DFT results

## ZrNbAlC [P-3m1], (10-10) surface, 8.3 Å film
MACE-MPA-0 (machine-learned potential) results
surface energy: 2.32 J/m²

## Pb2STe [C2/m], (001) surface plane, film 7.2 angstroms in thickness
DFT (r2SCAN) results
surface energy: 0.37 J/m²

## Cu3Pt4W [I4/mmm], (100) surface plane, film 3.9 angstroms in thickness
EAM (force field) results
surface energy: 2.43 J/m²

## Rh2SrB2 [Fddd], (010) surface plane, film 4.7 angstroms in thickness
r2SCAN+D3(BJ)-ATM results
surface energy: 1.66 J/m²

## La6C2N [C2/m], (010) surface plane, film 5.5 angstroms in thickness
PET-OMAD-S (machine-learned potential) results
surface energy: 0.76 J/m²

## Al3Pt4Sc [R-3m], (11-20) surface plane, film 8.6 angstroms in thickness
MACE-MPA-0 (machine-learned potential) results
surface energy: 1.24 J/m²

## IrV5 [Cmmm], (100) surface plane, film 8.5 angstroms in thickness
r2SCAN+rVV10 results
surface energy: 3.24 J/m²

## OsRuP4 [P2/m], (110) surface, 12.6 Å film
DFT (PBEsol) results
surface energy: 1.81 J/m²

## Ag4Pd5Mg [P4/mmm], (101) surface plane, film 6.2 angstroms in thickness
DFT (r2SCAN) results
surface energy: 1.49 J/m²

## CaInClBr2 [Cmcm], (100) surface, 8.5 Å film
hybrid DFT (HSE06) results
surface energy: 0.24 J/m²

## Rh2ScSi2 [I4/mmm], (100) surface plane, film 7.9 angstroms in thickness
r2SCAN+rVV10 results
remark: doubtful: it includes the strain energy of another functional's geometry
surface energy: 2.36 J/m²

## Ca3BaSe4 [P4/mmm], (110) surface plane, film 9.2 angstroms in thickness
DFT (r2SCAN) results
surface energy: 0.34 J/m²

## CdVO3 [Pnma], (100) surface, 7.1 Å film
PET-OMat-S (machine-learned potential) results
surface energy: 0.59 J/m²

## Ni2Co [Immm], (001) surface plane, film 14.7 angstroms in thickness
HISS results
remark: doubtful: it includes the strain energy of another functional's geometry
surface energy: 1.48 J/m²

## Ga2InN2As [Imm2], (100) surface plane, film 3.4 angstroms in thickness
DFT (r2SCAN) results
surface energy: 0.50 J/m²

## Pd2Nb5 [I4/mmm], (100) surface plane, film 4.9 angstroms in thickness
hybrid DFT (HSE06) results
remark: doubtful: it includes the strain energy of another functional's geometry
surface energy: 2.37 J/m²

## ZrCu2Na2S4 [C2/m], (001) surface plane, film 6.5 angstroms in thickness
DFT (r2SCAN) results
surface energy: 0.35 J/m²

## AuPt2Ru [R-3m], (11-20) surface plane, film 4.1 angstroms in thickness
DFT (r2SCAN) results
surface energy: 2.02 J/m²

## Cd3Mg2STe4 [R3m], (11-20) surface plane, film 6.7 angstroms in thickness
DFT (r2SCAN) results
surface energy: 0.32 J/m²

## Fe3Mn [I4/mmm], (100) surface plane, film 5.1 angstroms in thickness
MEAM (force field) results
surface energy: 2.15 J/m²

## Al4Au3Ca2Si2 [Cmmm], (110) surface plane, film 8.1 angstroms in thickness
DFT (r2SCAN) results
surface energy: 1.12 J/m²

## CuZr4Mg [P4/mmm], (101) surface plane, film 12.1 angstroms in thickness
MACE-MPA-0 (machine-learned potential) results
surface energy: 1.61 J/m²

## In2IrLa [Cmcm], (010) surface plane, film 15.3 angstroms in thickness
hybrid DFT (HSE06) results
remark: doubtful: it includes the strain energy of another functional's geometry
surface energy: 0.92 J/m²

## orthorhombic NiYO3 perovskite, (001) surface plane, film 10.3 angstroms in thickness
hybrid DFT (HSE06) results
remark: doubtful: it includes the strain energy of another functional's geometry
surface energy: 1.24 J/m²

## Ni2PdCo3 [P4/mmm], (101) surface plane, film 9.8 angstroms in thickness
HISS results
remark: doubtful: it includes the strain energy of another functional's geometry
surface energy: 1.16 J/m²

## Mg6Si2N [Fm-3m], (111) surface, 19.5 Å film
DFT-LDA results
remark: doubtful: it includes the strain energy of another functional's geometry
surface energy: 0.84 J/m²

## Co2Pt2Ni5 [C2/m], (001) surface, 10.8 Å film
DFT (PBEsol) results
surface energy: 2.50 J/m²

## Sn3Cu2 [P63/mmc], (0001) surface plane, film 6.3 angstroms in thickness
DFT (r2SCAN) results
surface energy: 0.74 J/m²

## MgBaO2 [Pnma], (010) surface plane, film 5.2 angstroms in thickness
DFT (PBEsol) results
surface energy: 1.24 J/m²

## HfZrTi2N4 [P4mm], (110) surface, 4.4 Å film
MS-B86bl results
remark: doubtful: it includes the strain energy of another functional's geometry
surface energy: 1.33 J/m²

## Ag8Sc [I4/mmm], (110) surface plane, film 12.2 angstroms in thickness
HSEsol results
remark: doubtful: it includes the strain energy of another functional's geometry
surface energy: 0.97 J/m²

## Sn2PbK2Se4 [C2/m], (010) surface plane, film 4.2 angstroms in thickness
DFT (PBEsol) results
surface energy: 0.27 J/m²